First-principles data

With r2SCAN, we obtain for a H$_{i}$-Si$_{Zn}$ pair in wurtzite zinc oxide [#186] (net spin 1 μB at charge +2 and 0 μB at charge +1) (remark: one charge is never the lowest (negative U); the pair isn't bound at some charges) a generalized coordinate change ΔQ, charge states +2/+1 of 2.73 amu^½ Å and a largest atom displacement on changing charge state, +2/+1 of 0.49 Å. With optB86b-vdW on r²SCAN geometries, we obtain for vacancy-assisted Na migration in W$_{2}$C (ditungsten carbide) [#162] (on W's site, paired with a vacancy of W) (remark: not checked against measurements; activation energies built on it missed their lab check) a migration barrier in all three dimensions of 3.51 eV and a maximum saddle-point energy of the dopant-moving jumps, with the lowest dopant–vacancy pair as zero of 3.36 eV. With r2SCAN, we obtain for the point defect In$_{Mo}$ in Mo$_{2}$C (dimolybdenum carbide) [#60] a Bader charge on In of 0.75 e, a local magnetic moment on In of 0 μB, a defect relaxation volume of 4.8 Å³, a nearest In–C separation of 2.28 Å and a nearest In–Mo separation of 2.82 Å. Calculations on an O atom (bonded to 4 Zn at 1.89 to 2.05 Å) in amorphous indium gallium zinc oxide with an atomic ratio of In:Ga:Zn = 1:3:6 (defect-free, quenched sample 7) with HSE06 on r²SCAN geometries (remark: such values missed their lab check; a learned potential made the glass) yield a ¹⁷O C_Q of -1.98 MHz.